Computed values

Compound, System, Theory, Rh-F distance (bond that the reaction breaks) [Å], Rh-F Mayer bond order (bond that the reaction breaks), In-C distance (bond that the reaction breaks) [Å], In-C Mayer bond order (bond that the reaction breaks), Rh-C distance (bond that the reaction forms) [Å], Rh-C Mayer bond order (bond that the reaction forms)
gas-phase RhF6···In(CH3)3 adduct formed prior to ligand exchange to Rh(CH3)F5 and In(CH3)2F, total spin 3/2, ωB97X-D3(BJ), 2.08, 0.36, 2.60, 0.40, 4.38, 0.00